First-principles data

According to r²SCAN+rVV10, the (100) facet of mercury zinc telluride (HgZnTe2) (Pmn2_1) (slab thickness = 4.4 Å) has a calculated smallest direct gap of 1.949 eV. At the HSE06 level, the (100) facet of Cd5S3SeTe (Imm2) (slab thickness = 6.4 Å) shows a calculated smallest direct gap of 1.943 eV. At the HSE12 level, Ba2Sn3O8 (C2/m) shows a calculated smallest direct gap of 4.918 eV and a hole mass (harmonic mean over directions) of 1.909 m_e. According to PBEsol, the (110) facet of barium hafnium tungsten nitride (BaHfWN4) (P2_1/m) (slab thickness = 7.9 Å) has a calculated smallest direct gap of 1.813 eV. At the r²SCAN+D3(BJ) level, an isolated sheet of zirconium(IV) sulfide (R-3m) (layer count 2) shows a calculated smallest direct gap of 2.001 eV. According to HSE06+D3, scandium sesquisulfide (P-3m1) has a calculated smallest direct gap of 3.420 eV and a hole mass (harmonic mean over directions) of 0.848 m_e. In experiments on Sc2S3 (Fddd), the band gap is 2.78 eV. At the r²SCAN+D4 level, CdHg2Zn2Se5 (I-4m2) shows a calculated smallest direct gap of 0.470 eV. At the HSE06+D3(BJ) level, a sheet of HfSeTe (P21/m) (1 layer) shows a calculated smallest direct gap of 0.706 eV.